{"formula": "Si(111), with one Cl on each top Si atom", "case": "etch step H(g) → H (on its neighbour Si), with none of the surface's bonds parted (the first reaction of H• near the Si-Si back bond of (*Si)3SiCl), 1.15 nm² cell", "xc": "HSE06-D3(BJ)//r2SCAN+rVV10 with a CCSD(T) cluster correction", "remark": "not checked against measurements", "adsorption energy before reaction (negative if bound) [eV]": -0.01, "reaction energy from the separated reactants to the product [eV]": -0.12}
{"formula": "4H-SiC(0001) with all surface Si atoms passivated by one OH each", "case": "etch step (*C)3Si(OH) + HCl(g) → (*C)2SiCl(OH) + *CH (HCl breaking the Si-C back bond), 0.98 nm² cell", "xc": "r2SCAN+rVV10", "remark": "not checked against measurements; on the hexagonally stacked one of this polytype's two terraces", "reactant adsorption energy (negative if bound) [eV]": -0.34, "reaction energy from separated reactants to product [eV]": 2.76}
{"formula": "alpha-cristobalite SiO2 (101) surface, single silanol coverage 4.9 /nm²", "case": "reaction OH* + MeSO3H → O3SMe* + H2O (surface group's replacement), 1.63 nm² cell", "xc": "ωB97M-V//r2SCAN+rVV10 with a CCSD(T) cluster correction", "remark": "not checked against measurements", "adsorption energy before reaction (negative if bound) [eV]": -0.99, "reaction energy with both reactants and products at infinite separation [eV]": -0.33, "ΔE_rxn from the separated reactants to the adsorbed products, prior to desorption [eV]": -0.84, "E_des (product) [eV]": 0.51}
{"formula": "adsorbate-free GaAs(110)", "case": "etch step HBr(g) → Br (on 1 Ga) + H (on 1 As) (HBr splitting its H-Br bond, starting over Ga and As), 1.35 nm² cell", "xc": "HSE06-D3(BJ)//r2SCAN+rVV10", "remark": "not checked against measurements", "reactant adsorption energy (negative if bound) [eV]": -0.46, "reaction energy from separated reactants to product [eV]": -1.33, "energy of the same dissociation (from the separated reactants to its lowest product found, which may be bonded otherwise than in the equation) [eV]": -1.56}
{"formula": "H-covered Ge(110) with one adatom bound to each topmost Ge", "case": "etch step (*Ge)(*GeH)2GeH + HF(g) → (*Ge)(*GeH)GeHF + *GeH2 (HF breaking the Ge-Ge chain bond), 1.36 nm² cell", "xc": "HSE06-D3(BJ)//r2SCAN+rVV10", "remark": "not checked against measurements", "reactant adsorption energy (negative if bound) [eV]": -0.15, "reaction energy from separated reactants to product [eV]": 0.70}
{"formula": "amorphous HfO2 with 6.7 OH per nm²", "case": "reaction O-H* + MoO2Cl2 → O-MoO2Cl* + HCl (first ligand exchange), 1.19 nm² cell", "xc": "rev-vdW-DF2//r2SCAN+rVV10", "remark": "not checked against measurements; one patch of a glass that a learned potential made", "adsorption energy before reaction (negative if bound) [eV]": -1.51, "reaction energy ΔE, separated reactants → separated products, at the most favorable site found [eV]": -0.93}
{"formula": "Si(001)-(2×1):Cl", "case": "reaction SiH3(g) + Cl* → SiH3Cl(g) (abstraction by a radical) at a surface Ge atom next to Ge, 2.36 nm² cell", "xc": "HSE06-D3(BJ)//r2SCAN+rVV10", "remark": "not checked against measurements", "adsorption energy before reaction (negative if bound) [eV]": -0.19, "reaction energy with both reactants and products at infinite separation [eV]": -1.01, "ΔE_rxn from the separated reactants to the adsorbed products, prior to desorption [eV]": -1.35, "E_des (product) [eV]": 0.33}
{"formula": "β-Si3N4(0001) with 6.0 NH2 and 6.0 NH per nm²", "case": "reaction N-H* + Ru(EtCp)2 → N-Ru(EtCp)* + EtCpH (first ligand exchange), 1.50 nm² cell", "xc": "r2SCAN+rVV10", "remark": "not checked against measurements", "adsorption energy before reaction (negative if bound) [eV]": -0.73, "reaction energy with both reactants and products at infinite separation [eV]": 2.00, "reaction energy ΔE, separated reactants → separated products, at the most favorable site found [eV]": 1.92, "ΔE_rxn from the separated reactants to the adsorbed products, prior to desorption [eV]": 1.52, "E_des (product) [eV]": 0.48}